Task: estimate the transition-state theory on r2SCAN+rVV10 (no better than guessing on published processes) result for the initial uptake of bis(cyclopentadienyl)ruthenium with no inhibitor on amorphous WO$_3$ surface (4.1 OH nm⁻²) representing the native oxide on W compared with the amorphous SiO$_2$ surface (4.1 OH nm⁻²) (P$_{prec}$ = 10 Pa) (remark: this method missed its lab check on sticking probabilities; first steps on ideal surfaces, not a film's selectivity; one patch of a glass that a learned potential made; the slab has a lower form; this approach missed its lab check on selectivity; uptake on oxidised W is rough).
Answer: log10 of the uptake rate on oxidised W over that on SiO2 (150 °C) 12.1, log10 of the uptake rate on oxidised W over that on SiO2 (250 °C) 9.0 and log10 of the uptake rate on oxidised W over that on SiO2 (350 °C) 6.9